Computed values

Task: estimate the r²SCAN result for Zn2SnO4 (P4122), with 3.12% of O replaced by H (1.5 × 10^21 cm^-3) (periodic array of neutral dopants, site beside 3 Zn and 1 Sn, at the undoped r2SCAN lattice, site symmetry 1) (remark: not checked against measurements).
Answer: fractional change in the c lattice constant if the supercell were relaxed 0.562 %, lattice strain perpendicular to the c axis upon cell relaxation 0.102 %, lattice strain Δa/a_0 normalised by the number of dopant atoms per unit volume 1.65 Å³ and theoretical lattice-strain component of ΔE_g upon doping -0.041 eV

Task: estimate the r²SCAN result for crystalline InGaZnO4 (R3m) containing 4.9×10²⁰ cm⁻³ of substitutional Sb on 4% of the Zn positions (Ga and Zn on distinct layers, neutral supercell dopants, host r2SCAN lattice constants, m site symmetry) (remark: not checked against measurements).
Answer: fractional change in the c lattice constant if the supercell were relaxed 0.395 %, lattice strain perpendicular to the c axis upon cell relaxation 0.151 %, lattice strain Δa/a_0 normalised by the number of dopant atoms per unit volume 4.73 Å³ and theoretical lattice-strain component of ΔE_g upon doping -0.031 eV

Task: estimate the r²SCAN result for 4H-SiC (P63mc) with Se on 2.78% of the C sites (1.3×10²¹ cm⁻³) (periodic array of neutral dopants, site beside 4 Si (hexagonal), at the undoped r2SCAN lattice, site symmetry m) (remark: not checked against measurements; another form is close in energy, and other methods may prefer it).
Answer: fractional change in the c lattice constant if the supercell were relaxed 0.670 %, lattice strain perpendicular to the c axis upon cell relaxation 0.662 %, lattice strain Δa/a_0 normalised by the number of dopant atoms per unit volume 4.95 Å³ and theoretical lattice-strain component of ΔE_g upon doping 0.001 eV

Task: estimate the r²SCAN result for Tl-substituted 4H-SiC (P63mc, 6.25% of Si atoms replaced, dopant density 3.0×10²¹ cm⁻³) (neutral dopants repeated periodically, hexagonal (h) site with 4 C neighbors, r2SCAN lattice constants of the undoped host, site symmetry 3m) (remark: not checked against measurements; another form is close in energy, and other methods may prefer it).
Answer: fractional change in the c lattice constant if the supercell were relaxed 1.688 %, lattice strain perpendicular to the c axis upon cell relaxation 1.044 %, lattice strain Δa/a_0 normalised by the number of dopant atoms per unit volume 4.16 Å³ and theoretical lattice-strain component of ΔE_g upon doping -0.030 eV

Q: What does r²SCAN give for Cd-substituted 4H-SiC (P63mc, 6.25% of C atoms replaced, dopant density 3.0×10²¹ cm⁻³) (neutral dopants repeated periodically, hexagonal (h) site with 4 Si neighbors, r2SCAN lattice constants of the undoped host, site symmetry 3m) (remark: not checked against measurements; the structure may be peculiar to so small a cell; another form is close in energy, and other methods may prefer it)?
A: The fractional change in the c lattice constant if the supercell were relaxed is 3.385 %, the lattice strain perpendicular to the c axis upon cell relaxation is 1.251 %, the lattice strain Δa/a_0 normalised by the number of dopant atoms per unit volume is 6.49 Å³ and the theoretical lattice-strain component of ΔE_g upon doping is -0.105 eV.

Task: estimate the r²SCAN result for hexagonal ZnO (P63mc) with P substituting for 6.25% of the Zn atoms (2.6×10²¹ cm⁻³) (periodic array of neutral dopants, at the undoped r2SCAN lattice, site symmetry m) (remark: not checked against measurements).
Answer: fractional change in the c lattice constant if the supercell were relaxed -0.787 %, lattice strain perpendicular to the c axis upon cell relaxation 0.352 %, lattice strain Δa/a_0 normalised by the number of dopant atoms per unit volume -0.10 Å³ and theoretical lattice-strain component of ΔE_g upon doping 0.015 eV